First-principles data

tetragonal gallium orthoniobate in No. 82, at the lattice parameters of GaVO₄
functional: HSE06+BSE
Eb^exc of the direct-exciton ground state: 2.240 eV
E_opt (first bright exciton): 4.655 eV
index of refraction at 589 nm (excitons included): 1.749

tetragonal RbF₂ (rubidium fluoride) in No. 139
functional: GGA-PBEsol
average volume per atom: 18.5 Å³/atom